compound	space group	functional	lowest q = 0 optical phonon frequency ν_opt (minus sign if imaginary) [cm-1]
Tb3ZrP4	Cmmm	PET-OMat-S (machine-learned potential)	93.71
Ba2GaVO6	Fm-3m, No. 225	PET-MAD-S 1.6 (machine-learned potential)	110.4
C8H18N2O4	C2/m, No. 12	HSE06+D3(BJ)	-105.8
MgHg3SSe3	P3m1	SG4	16.81